Within r2SCAN shifted to the HSE06 gap with spin–orbit coupling, P2TeO6F2 in P-3, no. 147 is found to have a no(589 nm) of 1.83 and a refractive index nc at 589 nm of 1.77.